r2SCAN molecular dynamics run on ML WSe2, one impact of a neutral 25 eV Ar atom, normal incidence, on a line 1.12 Å from Se at the top and 1.16 Å from W 1.7 Å below the top, slab at 0 K, depth measured down from the highest host atom, negative above it (remark: one trajectory, not a mean) finished: gain in potential energy (at 1.2 fs) = -0.02 eV, gain in potential energy (at 7.1 fs) = 0.07 eV, gain in potential energy (at 13 fs) = 0.83 eV, gain in potential energy (at 19.2 fs) = 4.39 eV, gain in potential energy (at 26.4 fs) = 12.19 eV, gain in potential energy (at 39.6 fs) = 14.66 eV
r2SCAN molecular dynamics run on m-ZrO2(-111) surface, modified from bare by replacing O with 2 Cl (3.0 nm⁻²), recoil ejection of ZrCl from the surface, one trajectory at a recoil energy of 21.91 eV, collective outward-normal kick to ZrCl including bridging ligands, 4 Zr-O, 1 Zr-Cl and 1 Cl-Zr surface bonds, Zr 2.35 Å below the highest atom, 1.33 nm² cell, 0 K finished: gain in potential energy (at 89.89 fs) = 12.48 eV, gain in potential energy (at 112.39 fs) = 13.07 eV, gain in potential energy (at 136.26 fs) = 13.87 eV, gain in potential energy (at 173.95 fs) = 16.53 eV, gain in potential energy (at 224.61 fs) = 16.28 eV, gain in potential energy (at 302.43 fs) = 15.34 eV